Si-centred dangling bond with mixed Si₂Ge back-bonding near SiO2 on Si-strained Si0.5Ge0.5(001), 0.8 Å into the Si0.5Ge0.5 from interface 2, total charge 0, reaction: Si-H + HF → Si-F + H2 by RPBE (remark: one path at one site in one model; not checked against measurements) -> transition-state energy relative to the isolated neutral passivated site and gas-phase HF 1.78 eV, relative energy of the final state (zero = neutral passivated site alone + HF gas) 0.22 eV, reaction energy ΔE_r with non-interacting reactants and non-interacting products -0.67 eV
Si dangling bond back-bonded to two Si and one O near the HfSiO4/Si(001) interface, 0.6 Å into the Si from interface 2, the lower (001) face of Si against HfSiO4, total charge 0, reaction: Si-H + HF → Si-F + H2 by HSE06 (remark: one path at one site in one model; an end point may not be fully relaxed; more than one step, with one saddle converged; HSE06 and r2SCAN have different tops; not checked against measurements) -> transition-state energy relative to the isolated neutral passivated site and gas-phase HF 0.84 eV